formula  space group  case  theory  remark  result
amorphous Al2O3 with 7.2 OH per nm²  -  N atom (in a molecule with no bond to the surface; bonded to 2 C and Si; accepting an H bond from O) of intact adsorbed SiH3(NiPr2), coverage 0.90 per nm²  HSE06 ΔSCF on r2SCAN+rVV10 geometries  not checked against measurements; one small patch, and a learned potential made the glass; the surface is metastable, as it has a lower form  N 1s core-electron binding energy shift (ΔCEBE) relative to N attached to 2 C and Si in an isolated SiH3(NiPr2) molecule 0.04 eV
SiO2 film on the GaN(1-100) substrate  -  N atom (bonded to 1 Si at 1.76 Å and 3 Ga at 1.92 to 2.02 Å; 2.0 Å from the defect's centre; 0.9 Å into the GaN from the interface) at a Ga dangling bond (backed by three N) (charge 0; spin moment 1 μB; 0.6 Å into the GaN from the interface) in a stack  PBEsol ΔSCF on HSE06 geometries  atoms' shifts narrowly missed their lab check; one small model of the interface; the mean of any spin-split line  ΔBE (N 1s, same atom, with defect minus without) -0.06 eV
wurtzite GaN  P6_3mc  Zn replacing Ga complexed with F replacing N (ZnGa–FN), charge -1, atom: N with 3 Ga at 1.89 to 1.92 Å and 1 Zn at 1.99 Å, 2.0 Å from the defect  PBEsol ΔSCF on r2SCAN geometries  such values missed their lab check  N 1s BE shift vs. pristine crystal -0.86 eV
c-BN  -  H in an interstitial position complexed with Mg replacing B (H_i–Mg_B), charge 0, atom: N with 3 B at 1.50 to 1.51 Å and 1 Mg at 1.82 Å, 1.8 Å from the defect  PBEsol ΔSCF on r2SCAN geometries  such values missed their lab check  N 1s BE shift vs. pristine crystal -1.39 eV
amorphous SiO2 with 4.1 OH per nm²  -  N atom (in a molecule with no bond to the surface; bonded to 2 H and C; accepting an H bond from O, donating an H bond to O) of intact adsorbed MeNH2, coverage 0.69 per nm²  PBEsol ΔSCF on r2SCAN+rVV10 geometries  not checked against measurements; one small patch, and a learned potential made the glass; the surface is metastable, as it has a lower form  core-level N 1s binding-energy shift (relative to N bonded to 2 H and C in gaseous MeNH2) 0.30 eV
SiO2 film on Si3N4  -  N atom (bonded to 3 Si at 1.66 to 1.84 Å; 2.8 Å from the defect's centre; 0.9 Å into the amorphous Si3N4 from the interface) at an O vacancy (charge -2; 0.4 Å into the amorphous SiO2 from the interface) in a stack  PBEsol ΔSCF on HSE06 geometries  atoms' shifts narrowly missed their lab check; one small model of the interface; the carrier is trapped on other atoms nearby  ΔBE (N 1s, same atom, with defect minus without) -2.50 eV; initial-state term of ΔEB(N 1s) relative to the same atom in the defect-free model -2.31 eV; N 1s ΔBE, final-state part (with defect minus without, same atom) -0.19 eV
Si(100)-(2×1) with every dimer capped by one OH and one H, the OH groups aligned on one side of the row  -  N atom (bonded to 2 C and Al; one of 2 alike) of intact adsorbed Al(NMe2)3, surface concentration Γ = 0.85 nm⁻²  HSE06 ΔSCF on r2SCAN+rVV10 geometries  not checked against measurements; the surface is metastable, as it has a lower form; at best metastable, as a reacted form is lower  binding-energy shift of the N 1s photoelectron peak relative to N attached to 2 C and one Al in gaseous tris(dimethylamino)alane -1.76 eV